Calculated properties

InGaZnO4 quenched into the amorphous state at 3 K ps⁻¹, In atom (neighbours O at 2.00, 2.06 and 2.23 Å; H at 1.83 Å; nearest metal Zn at 3.24 Å; 1.83 Å from the defect) at an O vacancy holding one H (charge +1; as H on metal; the missing O was bonded to 2 In and 1 Zn; nearest metals Zn at 2.1 Å, In at 2.1 Å, In at 2.1 Å, Ga at 3.0 Å and Zn at 3.5 Å) by LAK ΔSCF on r²SCAN geometries (remark: not checked against measurements; a learned potential made the glass; without the cell's charged background, about 0.2 eV higher per unit of positive charge) → In 3d core-level binding energy shift relative to the In average in the defect-free film 0.45 eV
a-InGaZnO (In:Ga:Zn = 2:1:2), In atom (neighbours O at 2.08, 2.12, 2.14, 2.21 and 2.28 Å; nearest metal Zn at 3.05 Å; 3.85 Å from the defect) at interstitial H (charge +1; as a hydroxyl; nearest metals Ga at 2.3 Å, Zn at 2.4 Å, Ga at 2.5 Å, Ga at 2.9 Å and In at 3.3 Å) by HSE06 ΔSCF on r²SCAN geometries (remark: not checked against measurements; a learned potential made the glass; includes a lasting rearrangement of the glass; without the cell's charged background, about 0.2 eV higher per unit of positive charge) → In 3d core-level binding energy shift relative to the In average in the defect-free film 0.25 eV